* C11b MoSi2 (114)[1-10] symmetric tilt grain boundary containing interstitial B, most favorable interstitial site, 1 solute per 0.81 nm² of boundary: r2SCAN (remark: not checked against measurements) E_seg relative to a bulk MoSi2 interstitial site (negative = bound) -1.75 eV